Calculated properties

Compound	Case	Method	Remark	Result
freestanding (111)-oriented monoclinic Hf0.5Zr0.5O2 (P21/c) thin film with a thickness of 5 cation layers	Hf and Zr on alternating planes, each surface covered with 2 H2O per 49 Å² cell	r2SCAN+rVV10	not checked against measurements; sensitive to the arrangement of H	average bond distance in metal layer 1 counting from the face with the higher vacuum energy 2.132 Å; average bond distance in metal layer 2 counting from the face with the higher vacuum energy 2.129 Å; average bond distance in metal layer 3 counting from the face with the higher vacuum energy 2.133 Å; average bond distance in metal layer 4 counting from the face with the higher vacuum energy 2.130 Å; average bond distance in metal layer 5 counting from the face with the higher vacuum energy 2.129 Å
freestanding (001)-oriented nonpolar Pbcn HfO2 thin film with a thickness of 6 cation layers	Miller indices referred to a 4.9 × 5.7 × 5.2 Å cell, 1 H2O adsorbed per 28 Å² surface cell on each side	r2SCAN+rVV10	not checked against measurements	average bond length in cation layer 1 from the surface (averaged over both surfaces) 2.055 Å; average bond length in cation layer 2 from the surface (averaged over both surfaces) 2.078 Å; average bond length in cation layer 3 from the surface (averaged over both surfaces) 2.082 Å
freestanding (111)-oriented monoclinic ZrO2 (P21/c) thin film with a thickness of 5 cation layers	double-sided HCl adsorption, 1 per side per 49 Å² cell	r2SCAN+rVV10	not checked against measurements	average bond length in cation layer 1 from the surface (averaged over both surfaces) 2.146 Å; average bond length in cation layer 2 from the surface (averaged over both surfaces) 2.137 Å; average bond length in cation layer 3 from the surface (averaged over both surfaces) 2.140 Å